When tetragonal Mo2IrRh (space group P4/mmm) is calculated with BEEF-vdW, the density of states within about 0.2 eV of the Fermi level is 0.569 states/eV per atom and the mean Fermi velocity is 6.493 10⁵ m/s.

We ran PET-OMAD-S+D3(BJ) (machine-learned potential) on monoclinic SnSiGe4N8 (space group Pm) and found that its volume is 12.3 Å³/atom.

When tetragonal Pd3FeZn2 (space group P4/mmm) is calculated with PBEsol, the magnetic moment is 0.56 μB/atom.

We ran HSE06 on tetragonal InB3P4 (space group P-4m2) (remark: doubtful: it includes the strain energy of another functional's geometry) and found that its formation energy is -0.16 eV/atom.

We ran r2SCAN+D3(BJ) on rhombohedral PbBrI (space group R-3m) (ε_biax = -2% in the (0001) plane) (remark: without LO-TO splitting) and found that its highest zone-center phonon is 141 cm-1.

We ran SevenNet-l3i5 (machine-learned potential) on orthorhombic ScZnGaAl (space group Pmmm) and found that its bulk modulus is 76 GPa.

We ran optB88-vdW on trigonal Pd2Tl3 (space group P-3m1) and found that its volume is 23.5 Å³/atom.

We ran rev-vdW-DF2 on tetragonal La4Sn3PbO4 (space group I4mm) (remark: doubtful: it includes the strain energy of another functional's geometry) and found that its formation energy is -2.32 eV/atom.

We ran r2SCAN on trigonal Sc2InAl3N6 (space group P-3m1) and found that its volume is 10.0 Å³/atom.

We ran HSE06 on ZrCuSn (space group P63mc) (+1.5% biaxial strain in the (0001) plane, other dimensions held) and found that its calculated band gap is 0.00 eV.

We ran PET-MAD-S 1.6 (machine-learned potential) on orthorhombic Cs2CdBr (space group Cmcm) and found that its elastic Debye temperature is 103.0 K.

When As4Se3O4 (space group Amm2) is calculated with HSE06, the calculated band gap is 0.00 eV.